DFT results

r2SCAN with HSE06 band edges run on LiVO₅Te (P2₁2₁2₁, orthorhombic), Co on the Li site (Co_Li) (remark: further charges may be stable) finished: zero phonon line (hole capture at charge 0) = 2.74 eV, relaxation energy (hole capture at charge 0) = 1.12 eV, mean phonon energy (hole capture at charge 0) = 59 meV, lower bound on the Huang Rhys factor (hole capture at charge 0) = 19.0, classical barrier to nonradiative capture (hole capture at charge 0) = 0.58 eV, emission peak if radiative (hole capture at charge 0) = 1.61 eV